Calculated properties

Pca2_1 HfO₂ (001) slab in vacuum (6 cation layers), c as the polar axis, (1×2) cell, adsorbates: 2 OH⁻ (positive face) and 2 H⁺ (negative face), defects per 52 Å² cell: 2 In_Hf and 1 V_O, dopant site: outermost cation layer at the negative polar face by LDA on r2SCAN+rVV10 geometries (remark: the same calculation in r2SCAN+rVV10 missed its lab check) → segregation energy from the film's middle (negative if favorable) -0.550 eV per In